Computed values

1. Bi (P6₃/mmc, no. 194), (101̄1) face, 7.7 Å film: LDA WF 4.53 eV [measured: Bi (rhombohedral, R-3m): work function 4.34 eV]
2. CuAuK₄P₂ (C2/m, no. 12): AM05+U V/N 26.8 Å³ per atom
3. BaZnO2 (Pnma), (100) surface, 14.9 Å film: HISS+SOC calculated smallest valence-to-conduction band gap at the same k-point 2.946 eV
4. SnPbGe10S2Se10 (Cm): HSE calculated electronic band gap 0.48 eV